## tetragonal niobium phosphide [#109], freestanding 0.66-nm-thick (112)-oriented thin film, 6 atomic layers thick, different top and bottom surfaces, ordered adsorption of O (3.4 atoms/nm²) on the Nb-terminated top only, conduction along [1-10] at 300 K
PBEsol + non-self-consistent spin-orbit coupling on rescaled r²SCAN geometries results
remark: not checked against measurements; for the clean film: functionals differ widely on its moments
ballistic conductance relative to the clean film along the same crystal direction: 0.430